Simulation summary

Q: What does RPBE on r2SCAN geometries give for substitutional Al on the Hf site in amorphous Hf41Si11N48 (averaged over the different sites) (remark: not checked against measurements; a learned potential made the glass; some hops differ from the host atom's; sites were chosen for an easy hop of the host's atom)?
A: The Eb(solute–V_Hf), neighbouring pair, positive for attraction is -0.26 eV.